DFT results

formula, case, theory, remark, result
Be-doped rock-salt MgO (8 Be replacing Mg in 16 formula units), "one quasi-random cell, stress-free, space group P1, pseudocubic axes a ≤ b ≤ c, single domain at 0 K and fixed strain", r2SCAN+rVV10 with PBEsol's Born charges and ε∞, "not checked against measurements; the rock-salt cell is probably only metastable; the rock-salt cell is far from its ideal form; r2SCAN+rVV10 misses the rise in permittivity seen in real (Be,Mg)O films", "relative permittivity εr in the a direction from the D–E chord between ±1 MV/cm 9.40; induced polarization along the a axis at 1 MV/cm for the stiffer field polarity 0.74 μC cm⁻²; energy-storage density W at E = 1 MV/cm (E ∥ a, stiffer sense) 0.37 J/cm³; ΔPa at E = 1 MV/cm (softer polarity) 0.75 μC cm⁻²; energy stored per unit volume at 1 MV/cm along a, in the more easily polarised sense 0.37 J/cm³"
8-formula-unit perovskite SrHfO3 cell containing 1 La and 1 Na in place of Sr atoms, "lowest arrangement found, stress-free, space group Pm, pseudocubic axes a ≤ b ≤ c, single domain at 0 K and fixed strain", GGA-PBEsol, not checked against measurements, b-axis large-signal dielectric constant κ for a ±1 MV/cm field swing 30.2; ΔPb at 1 MV/cm (stiffer polarity) 2.57 μC cm⁻²; stored energy density at 1 MV/cm along the b axis for the stiffer field polarity 1.28 J/cm³; induced dipole moment per unit volume at 1 MV/cm along the dielectrically softer sense of b 2.59 μC cm⁻²; stored energy density at 1 MV/cm along the b axis for the softer field polarity 1.30 J/cm³
Ruddlesden-Popper phase Sr5Ti4O13 with 2 K-for-Sr and 2 Ta-for-Ti substitutions per 2 formula units, "lowest arrangement found, stress-free, space group C2, the ideal Ruddlesden-Popper cell's axes a ≤ b, single domain at 0 K and fixed strain", r2SCAN+rVV10 with PBEsol's Born charges and ε∞, "this method missed its lab check; the cell is polar, so this may be a frozen ferroelectric's response", b-axis large-signal dielectric constant κ for a ±1 MV/cm field swing 118; b-axis polarisation at 1 MV/cm relative to zero field 10.34 μC cm⁻²; stored energy density at 1 MV/cm along the b axis 4.21 J/cm³
anatase cell of 16 TiO2 units in which antimony replaces 1 of the titanium atoms and nitrogen replaces 1 of the oxygen atoms, "lowest arrangement found, stress-free, space group Pm, the ideal anatase cell's axes a ≤ b, single domain at 0 K and fixed strain", r2SCAN+rVV10 with PBEsol's Born charges and ε∞, this method missed its lab check, b-axis large-signal dielectric constant κ for a ±1 MV/cm field swing 53.0; ΔPb at 1 MV/cm (stiffer polarity) 4.60 μC cm⁻²; stored energy density at 1 MV/cm along the b axis for the stiffer field polarity 2.29 J/cm³; induced dipole moment per unit volume at 1 MV/cm along the dielectrically softer sense of b 4.61 μC cm⁻²; stored energy density at 1 MV/cm along the b axis for the softer field polarity 2.30 J/cm³